DFT results

FeMgY [C2/m]
functional: r²SCAN
average Bader volume of Y: 20.1 Å^3
average Bader volume of Mg: 17.8 Å^3
average Bader volume of Fe: 29.2 Å^3

AlCu [Cm]
functional: r²SCAN
width of the energy range where the principal components of Re ε differ in sign: 0.00 eV
interband ε2 averaged over 800–2500 nm: 55

ZrCr2Sr3O9 [C2]
functional: r2SCAN+U
average Bader charge of Sr: 1.63 e
average Bader charge of Cr: 2.10 e
average Bader charge of Zr: 2.59 e
average Bader charge of O: -1.30 e

Ag2Y5Si2 [Cmce]
functional: r²SCAN
enthalpy of formation: -0.54 eV/atom

NiMgGe2O6 [P2_1/c]
functional: r2SCAN+U
effective mass of holes in the c direction: 2.3 m_e
m*h,b: 18 m_e

Zn4Ag3Sc2 [P-3m1]
functional: r²SCAN
λ at the reflectance dip: 410 nm
minimum reflectance of the dip: 38 %

PtY8As3Se4 [R-3m]
functional: r²SCAN
calculated energy gap including spin-orbit interaction: 0.00 eV

L12 AuPd3
functional: r²SCAN
calculated energy gap including spin-orbit interaction: 0.00 eV

FeCu2Rb3Cl9 [C2/m]
functional: r2SCAN+U
maximum integrated spin magnetization within an atomic sphere: 3.99 μ_B

Ti5Ge2Si2 [Cmce]
functional: r²SCAN
shortest Si–Si bond length: 2.41 Å
nearest-neighbour bond length d(Ti–Si): 2.56 Å
nearest-neighbour bond length d(Ti–Ge): 2.60 Å

UCuLi2Se4 [P2/m]
functional: r²SCAN
enthalpy of formation: -1.12 eV/atom

NaTl3Zn2F8 [P-3m1]
functional: r²SCAN
basal-plane hole effective mass: 3.6 m_e
effective mass of holes in the c direction: 5.2 m_e